Calculated properties

ThZrN2I2 [Pmmn]
functional: r2SCAN+rVV10
closest approach in energy of the next band to the lowest conduction band in the vicinity of the CBM: 1.67 eV
minimum VB1–VB2 splitting over states near the VBM: 0.64 eV
energy separation between the CBM and the opposite-spin conduction band edge: 0.00 eV
magnitude of the exchange splitting of the valence band edge: 0.00 eV
average in-plane electron effective mass: 0.29 m0

SrCuBi [P6_3/mmc]
functional: HSE06
formation energy from the elements: -0.69 eV per atom